- YRhPdIn (F$\bar{4}$3m), neutral $\mathrm{V_{Pd}}$ defect, 32-atom supercell, referenced to the pure elements: N12 (remark: doubtful: it includes the strain energy of another functional's geometry) defect formation energy 1.4 eV
- Ag$_{2}$CuAl$_{4}$ (Imm2), neutral $\mathrm{V_{Al}}$ defect (next to 5 Ag, 3 Al and 4 Cu), 35-atom supercell, referenced to the pure elements: PBEsol defect formation energy 1.0 eV
- InAl2As3 (P1), neutral Al-on-In antisite (site 2 of 2), 24-atom cell, from the pure elements: PET-OMat-S+D3(BJ) (machine-learned potential) defect formation energy -0.6 eV
- SrCaPt$_{8}$B$_{2}$ (P$\bar{3}$1m), neutral $\mathrm{V_{Pt}}$ defect (6-fold site), 36-atom supercell, referenced to the pure elements: PET-OMAD-S (machine-learned potential) defect formation energy 0.7 eV
- Na3MoCl6 (P-31c), neutral Na vacancy (site 2 of 2), 40-atom cell, from the pure elements: MACE-MPA-0 (machine-learned potential) defect formation energy 2.6 eV
- Sn2Ge5Se2Te5 (Cm), neutral Ge vacancy (site 1 of 5), 42-atom cell, from the pure elements: r2SCAN (remark: doubtful) defect formation energy 0.4 eV
- TaW$_{3}$S$_{7}$Se (Pm), neutral $\mathrm{V_{W}}$ defect (next to 4 S and 2 Se), 24-atom supercell, referenced to the pure elements: HSE06+D3(BJ) (remark: doubtful: it includes the strain energy of another functional's geometry) defect formation energy 6.3 eV
- SnSi$_{8}$C (Cm), neutral $\mathrm{V_{Si}}$ defect (site 7 of 8), 30-atom supercell, referenced to the pure elements: r2SCAN (remark: doubtful: a reported test of magnetic order or of stability may not show what is said of it) defect formation energy 1.1 eV
- Sn$_{2}$Ge$_{3}$SeTe$_{4}$ (Cm), neutral $\mathrm{V_{Te}}$ defect (site 2 of 4), 30-atom supercell, referenced to the pure elements: r2SCAN+rVV10 defect formation energy 2.5 eV
- Y$_{5}$Rh$_{2}$Sn (Fmmm), neutral $\mathrm{V_{Y}}$ defect (site 2 of 3), 32-atom supercell, referenced to the pure elements: PBEsol defect formation energy 2.3 eV
- orthorhombic perovskite lanthanum manganese oxide, neutral $\mathrm{Mn_{La}}$ defect, 40-atom supercell, referenced to the pure elements: r2SCAN+rVV10 (remark: doubtful) defect formation energy 5.5 eV
- Mg$_{3}$Zn$_{8}$Sn (P3m1), neutral $\mathrm{H_{i}}$ defect, 36-atom supercell, referenced to the pure elements: PBEsol defect formation energy 0.7 eV
- Sr$_{2}$GaAl$_{7}$ (P$\bar{4}$m2), neutral $\mathrm{Al_{Ga}}$ defect, 40-atom supercell, referenced to the pure elements: PET-OMat-S (machine-learned potential) defect formation energy 0.2 eV
- WMnFe$_{4}$ (F$\bar{4}$3m), neutral $\mathrm{V_{Fe}}$ defect, 24-atom supercell, referenced to the pure elements: r2SCAN defect formation energy 1.9 eV
- TiNi$_{2}$Al (P6$_{3}$/mmc), neutral $\mathrm{V_{Ti}}$ defect, 32-atom supercell, referenced to the pure elements: PBEsol defect formation energy 4.1 eV
- ZrIr (P21/m), neutral Zr-on-Ir antisite (14-fold site), 32-atom cell, Ir-rich: PET-OMAD-S (machine-learned potential) defect formation energy 4.0 eV
- VNbMo2O10 (P4mm), neutral O vacancy (next to 1 Nb), 28-atom cell, from the pure elements: LDA (remark: doubtful: it includes the strain energy of another functional's geometry) defect formation energy 5.5 eV
- In$_{6}$P$_{2}$As$_{3}$Sb (Pmm2), neutral $\mathrm{V_{In}}$ defect (site 4 of 4), 24-atom supercell, referenced to the pure elements: PBEsol (remark: doubtful) defect formation energy 2.4 eV
- Ca2Pt4CuSi3 (P-4m2), neutral Ca-on-Si antisite (4-fold site), 30-atom cell, from the pure elements: HSE06 (remark: doubtful: it includes the strain energy of another functional's geometry) defect formation energy 0.7 eV
- AgGaTe2 (R3m), neutral Ga vacancy, 28-atom cell, from the pure elements: HSE06 (remark: doubtful: it includes the strain energy of another functional's geometry) defect formation energy 1.5 eV
- MgPdGa (P-6m2), neutral Pd vacancy, 36-atom cell, from the pure elements: PBEsol defect formation energy 2.1 eV
- Y$_{5}$RhAu$_{4}$ (P4/mmm), neutral $\mathrm{V_{Y}}$ defect (site 2 of 3), 40-atom supercell, referenced to the pure elements: MS0 (remark: doubtful: it includes the strain energy of another functional's geometry) defect formation energy 2.8 eV
- CdZn$_{3}$S$_{3}$Se (P3m1), neutral $\mathrm{Cd_{Zn}}$ defect (next to 1 S and 3 Se), 32-atom supercell, referenced to the pure elements: HSE06 (remark: doubtful: it includes the strain energy of another functional's geometry) defect formation energy 0.6 eV
- ScHf2TaC4 (P2/m), neutral Sc-on-Ta antisite, 32-atom cell, from the pure elements: OFR2 (remark: doubtful: it includes the strain energy of another functional's geometry) defect formation energy 1.1 eV